First-principles data

Compound; Space group; Case; Method; CBM depth below vacuum [eV]
Cs2TeCl6 (cesium tellurium chloride); Fm-3m; (1 1 1) facet, slab thickness = 11.6 Å; DFT (PBE); 3.43